DFT results

| Crystal | System | Functional | Remark | Highest of 16 site-resolved oxygen K-edge absorption centroids (taken from 528 to 548 eV, spectra broadened by 1 eV and calibrated to the experimental ZnO peak) [eV] | Site-to-site variation (1σ) in the O K-edge XAS centroid energy across 16 sites [eV] | Mean shift of the O K-edge absorption onset relative to the same atom in the defect-free structure (16 sites) [eV] | Shift of the O K-edge absorption threshold with respect to the same atom in the absence of the defect, minimum across 16 sites [eV] | Shift of the O K-edge absorption threshold with respect to the same atom in the absence of the defect, maximum across 16 sites [eV] | Spread (1 s.d.) of the X-ray absorption onset shift at the oxygen K edge among 16 sites [eV] |
|---|---|---|---|---|---|---|---|---|---|
| InGaZnO$_4$ in a low-density amorphous state at 5.53 g/cm³ | O atom (of those within 4 Å) whose 1s level changes most at an O vacancy (charge +2) | LAK with a full core hole on r2SCAN geometries | such values missed their lab check; a learned potential made the glass; some sites include a lasting rearrangement of the glass | 539.09 | 0.32 | -0.10 | -1.27 | 0.67 | 0.58 |